DFT results

Compound & System & Theory & Length of the new Ge-H bond in the product [Å] \\
\hline
Ge(111) surface with each topmost Ge atom bonded to one H atom & etch step (*Ge)SiHF2 + HCl(g) → *GeH + SiHClF2(g) (HCl breaking the last Si-Ge back bond), simulation cell of 1.25 nm² & r2SCAN+rVV10 & 1.54 \\